First-principles data

## beta-Zr [Im-3m]
PET-OMAD-S (machine-learned potential) results
energy relative to hcp: 61.10 meV per atom